DFT results

formula & symmetry & system & functional & remark & result \\
\hline
PdRb₂Se₂ & Immm & - & HSEsol & - & volume 28.5 A^3/atom \\
ordered Mg₀.₅Zn₀.₅Se & Pmc2₁ & phosphorus at the selenium position (site 2 of 2), sublattice concentration 1/16 & r²SCAN & - & calculated largest gap near E_F 1.748 eV; calculated gap between the highest occupied and lowest unoccupied levels 0.494 eV \\
NiCr₄V₅ & P4/mmm & (110) face, thickness t = 8.2 Å & r²SCAN & - & E_surf 2.98 J m⁻² \\
MgZn7O8 & C2 & neutral Zn vacancy (site 2 of 4), 32-atom cell & ωB97X & doubtful: the moment doesn't fit the electron count, so bands are partly filled on this k-mesh & calculated largest gap near E_F 1.929 eV; calculated gap between the highest occupied and lowest unoccupied levels 0.000 eV; cell spin magnetic moment 1.5 Bohr magnetons; maximum spin magnetic moment on a single atom 0.624 Bohr magnetons \\
La₂C₂O & C2/c & - & SevenNet-l3i5 (machine-learned potential) & - & bulk modulus K 94 GPa \\
GaPtCoMn & F-43m & (110) face, thickness t = 6.3 Å & HSEsol & - & work function Φ 4.80 eV \\
β-TaBiO₄ & - & strontium at the tantalum position (site 1 of 2), sublattice concentration 1/4 & r²SCAN & - & substitutional energy 6.46 eV \\
KLuO2 & P63/mmc & - & MACE-MPA-0 (machine-learned potential) & - & volume 15.5 A^3/atom \\
Sn₃In₃Y₁₀ & P-62m & neutral yttrium vacancy (next to 3 In, 3 Sn and 2 Y), supercell size: 32 atoms, reference: pure elements & PBEsol & - & energy of formation 2.79 eV \\
Ni₃Co₃Fe₄ & Pm & neutral nickel vacancy (next to 4 Co, 6 Fe and 2 Ni), supercell size: 40 atoms, reference: pure elements & SevenNet-l3i5 (machine-learned potential) & - & energy of formation 1.04 eV \\
ordered Cd₀.₂Zn₀.₈Se₀.₈Te₀.₂ & Imm2 & (010) face, thickness t = 6.2 Å & LDA & - & electron affinity (EA) 4.09 eV \\
ZnAuPd₂ & - & thin (110)-oriented layer, thickness ≈ 9 Å, Cu substituted for the outermost Au & PBEsol & - & electronic density of states near the Fermi level (within about 0.2 eV) 0.270 states/eV per atom \\
Ca3PdIn3Ge2 & P31m & neutral In vacancy, 27-atom cell & r²SCAN & - & average outward displacement of the defect's nearest neighbors -0.019 Å; displacement d_max of the most displaced host atom 0.191 Å \\
Pd₁₂Rh₂Co & C2/m & - & PBEsol & doubtful: it relaxed to a cell whose proportions differ from the given one's by over 8% & calculated E_g 0.00 eV \\
FeCo2Ga & Fm-3m & - & PBEsol+DMFT & - & largest paramagnetic-state d-shell local moment at long times 2.580 Bohr magnetons; highest instantaneous on-site magnetic moment of the d electrons 2.786 Bohr magnetons \\
SnGaZnSb₃ & Imm2 & neutral antimony on the tin site, supercell size: 30 atoms, reference: pure elements & MS-B86bl & doubtful: it includes the strain energy of another functional's geometry & energy of formation 0.78 eV \\